DFT results

When a Si dangling bond (backed by two C and one N) with B in place of the Si near the interface of nitrided SiO2 on 4H-SiC(11-20) (0.7 Å into the 4H-SiC from interface 1) is calculated with HISS (remark: one site in one model; one charge is only metastable; the same calculation in HSE06 missed its lab check), the 0/-1 trap level above the valence band edge of 4H-SiC is 3.89 eV and the -1/-2 trap level above the valence band edge of 4H-SiC is 4.37 eV.